r2SCAN+SOC run on WAlN₂ (P3m1), neutral N self-interstitial (Nᵢ), 32 atoms per supercell finished: density of states within about 0.4 eV of the Fermi level = 0.183 states/eV per atom
LDA run on ZrIrAs (P31m), Ge substituting for As (Ge_As) (next to 3 Ir and 6 Zr), 1 of 9 replaced (remark: doubtful: the average over energy may be far from the value at the Fermi level itself, and can even change the other way) finished: density of states within about 0.4 eV of the Fermi level = 0.625 states/eV per atom
GGA-PBEsol run on La₄Ga₃Al (Pmm2) finished: density of states within about 0.4 eV of the Fermi level = 1.107 states/eV per atom
HSE12s run on ScAgGa (P6̄m2), Pd substituting for Ag (Pd_Ag), doped with 8.33% palladium finished: density of states within about 0.4 eV of the Fermi level = 0.443 states/eV per atom
r²SCAN run on NbPb2 (Fddd) finished: density of states within about 0.4 eV of the Fermi level = 0.538 states/eV per atom, shear modulus (Hill average) = 42.12 GPa, Young's modulus (Hill average) = 109.2 GPa, Poisson's ratio (Hill average) = 0.296, longitudinal speed of sound in a polycrystal = 3.552 km/s, transverse speed of sound in a polycrystal = 1.910 km/s
r²SCAN run on Mg₂Ir₅AlB₂ (P4/mbm), Fe substituting for Ir (Fe_Ir) (4-fold site), 1 of 20 replaced finished: density of states within about 0.4 eV of the Fermi level = 0.265 states/eV per atom, spin polarisation near the Fermi level = -3.41 %, net spin moment of the cell = 1.894 μB, largest spin moment on one atom = 2.295 μB
GGA-PBEsol run on Sc6ZnIn (P4/mmm) finished: density of states within about 0.4 eV of the Fermi level = 1.366 states/eV per atom
optB88-vdW run on IrIn₃ (Cmcm), neutral Ir monovacancy (V_Ir), 24 atoms per supercell finished: density of states within about 0.4 eV of the Fermi level = 0.380 states/eV per atom